r²SCAN predicts that Sr2Al3Ge (P-6m2, #187) has a density of 3.38 g/cm3, a formation energy ΔE_cp relative to the most competing phases of 56 meV/atom, a cohesive energy per atom of 3.44 eV atom⁻¹ and a density of states at the Fermi energy of 0.43 per eV per atom.
r2SCAN+U gives CaCoTi(PO4)3 (R3c, #161) a density of 3.14 g/cm3 and a formation energy ΔE_cp relative to the most competing phases of 22 meV/atom.
r2SCAN+rVV10 predicts that Ba4GaI3 (C2/m, #12) has a density of 4.80 g/cm3, a formation energy ΔE_cp relative to the most competing phases of 11 meV/atom, a cohesive energy per atom of 3.37 eV atom⁻¹ and a density of states at the Fermi energy of 0.35 per eV per atom.
r2SCAN+U gives Ba2CuF6 (Cmce) a density of 5.51 g/cm3 and a formation energy ΔE_cp relative to the most competing phases of -12 meV/atom.
r2SCAN+rVV10 gives Sr3Ga3Al (C2/m, #12) a density of 4.30 g/cm3, a formation energy ΔE_cp relative to the most competing phases of 27 meV/atom, a cohesive energy per atom of 3.13 eV atom⁻¹ and a density of states at the Fermi energy of 0.49 per eV per atom.
r2SCAN+rVV10 gives Cu2HgGeSeS3 (Cm, #8) a density of 5.86 g/cm3, a formation energy ΔE_cp relative to the most competing phases of 26 meV/atom and a cohesive energy per atom of 3.47 eV atom⁻¹.
r²SCAN gives Tm3InC (Pm-3m) a density of 9.45 g/cm3, a formation energy ΔE_cp relative to the most competing phases of -169 meV/atom and a density of states at the Fermi energy of 0.07 per eV per atom.
r²SCAN gives Sc2HfTiSn2 (P-4m2, #115) a density of 6.82 g/cm3, a formation energy ΔE_cp relative to the most competing phases of 4 meV/atom, a cohesive energy per atom of 4.84 eV atom⁻¹ and a density of states at the Fermi energy of 0.60 per eV per atom.
r²SCAN predicts that UAl (Pmma, #51) has a density of 11.94 g/cm3, a formation energy ΔE_cp relative to the most competing phases of 7 meV/atom, a cohesive energy per atom of 4.73 eV atom⁻¹ and a density of states at the Fermi energy of 1.14 per eV per atom.
r2SCAN+U gives MnGaSbO5 (Pbam, #55) a density of 5.99 g/cm3 and a formation energy ΔE_cp relative to the most competing phases of 181 meV/atom.
r2SCAN+rVV10 predicts that YCo2Ge2 (I4/mmm, #139) has a density of 7.48 g/cm3, a formation energy ΔE_cp relative to the most competing phases of -65 meV/atom, a cohesive energy per atom of 5.07 eV atom⁻¹ and a density of states at the Fermi energy of 0.48 per eV per atom.
r2SCAN+U gives Fe2WO6 (Pbcn, #60) a density of 6.69 g/cm3 and a formation energy ΔE_cp relative to the most competing phases of 13 meV/atom.
r2SCAN+U predicts that Cd3CoFe8O16 (P-4m2, #115) has a density of 5.60 g/cm3 and a formation energy ΔE_cp relative to the most competing phases of 20 meV/atom.
r2SCAN+rVV10 gives Zr6MnBi2 (P-62m, #189) a density of 8.40 g/cm3, a formation energy ΔE_cp relative to the most competing phases of -30 meV/atom, a cohesive energy per atom of 5.30 eV atom⁻¹ and a density of states at the Fermi energy of 0.52 per eV per atom.
r²SCAN gives GaAlN2 (P3m1, #156) a density of 4.75 g/cm3, a formation energy ΔE_cp relative to the most competing phases of 8 meV/atom and a cohesive energy per atom of 5.14 eV atom⁻¹.
r²SCAN predicts that alpha-ThC2 (C2/c, #15) has a density of 9.05 g/cm3, a formation energy ΔE_cp relative to the most competing phases of -77 meV/atom, a cohesive energy per atom of 7.45 eV atom⁻¹ and a density of states at the Fermi energy of 0.34 per eV per atom. As measured, ThC2 (C2/c) has a density of 8.96 g/cm³ (monoclinic) and a cohesive energy of 7.35 eV per atom (monoclinic, atomization energy from thermochemical data at 298 K).
r²SCAN predicts that TaV2C (P-3m1, #164) has a density of 9.56 g/cm3, a formation energy ΔE_cp relative to the most competing phases of 190 meV/atom, a cohesive energy per atom of 6.53 eV atom⁻¹ and a density of states at the Fermi energy of 0.82 per eV per atom.
r²SCAN gives Ca2Pb3Bi3 (Pmmm) a density of 9.06 g/cm3, a formation energy ΔE_cp relative to the most competing phases of 59 meV/atom, a cohesive energy per atom of 2.84 eV atom⁻¹ and a density of states at the Fermi energy of 0.53 per eV per atom.
r²SCAN predicts that Na2Sr4N (I41/amd, #141) has a density of 2.61 g/cm3, a formation energy ΔE_cp relative to the most competing phases of 45 meV/atom, a cohesive energy per atom of 2.27 eV atom⁻¹ and a density of states at the Fermi energy of 0.63 per eV per atom.
r²SCAN gives chalcopyrite CdGeP2 (I-42d) a density of 4.57 g/cm3, a formation energy ΔE_cp relative to the most competing phases of -18 meV/atom and a cohesive energy per atom of 3.10 eV atom⁻¹. As measured, it has a density of 4.48 g/cm³ (chalcopyrite).
rev-vdW-DF2 predicts that Bi2O2(C4O4) (C2/m) has a density of 5.53 g/cm3 and a formation energy ΔE_cp relative to the most competing phases of 255 meV/atom.
r²SCAN gives CaCd2Sb2 (P-3m1, #164) a density of 5.83 g/cm3, a formation energy ΔE_cp relative to the most competing phases of -61 meV/atom and a cohesive energy per atom of 2.46 eV atom⁻¹.
r²SCAN gives Fe3Al8 (C2/c, #15) a density of 4.27 g/cm3, a formation energy ΔE_cp relative to the most competing phases of 10 meV/atom, a cohesive energy per atom of 4.11 eV atom⁻¹ and a density of states at the Fermi energy of 0.25 per eV per atom.
r²SCAN predicts that Mg6Pd (Cmcm) has a density of 2.91 g/cm3, a formation energy ΔE_cp relative to the most competing phases of 6 meV/atom, a cohesive energy per atom of 2.30 eV atom⁻¹ and a density of states at the Fermi energy of 0.35 per eV per atom.